Calculations on C1 Si3 (Imm2) with r2SCAN yield a calculated energy band gap of 0.00 eV.

Calculations on Al4 Co3 Ir1 (P4/mmm) with PBEsol yield a softest optical mode frequency at q = 0 (negative if unstable) of 103.4 cm-1.

With HSEsol, we obtain for HfZrO4 (Pmmn) a calculated lowest direct band-gap energy E$_{dir}$ of 5.814 eV.

Calculations on Al2AsSb (P4/nmm) with HSE06 (remark: doubtful) yield a mean density of states in a window of roughly ±0.2 eV centred on E$_{F}$ of 0.308 states/eV per atom.

With HSE06, we obtain for Al1 Ge1 Te2 (R-3m) a cell volume per atom of 25.2 Å³ per atom.

Calculations on half-Heusler titanium cobalt antimonide (F-43m) with sX-LDA yield a calculated energy band gap of 0.55 eV.

With PET-OMAD-S (machine-learned potential), we obtain for W$_{2}$B (ditungsten boride) (I4/mcm) (biaxially strained by +1.5% in the (110) plane, cell otherwise fixed) a total energy per atom referenced to zero strain of 12.31 meV per atom and a direction-averaged in-plane stress σ$_{ip}$ (positive for tension) of 10.47 GPa.

Calculations on At4 Hg1 In1 (I-4) with r2SCAN yield a mean density of states in a window of roughly ±0.2 eV centred on E$_{F}$ of 0.495 states/eV per atom.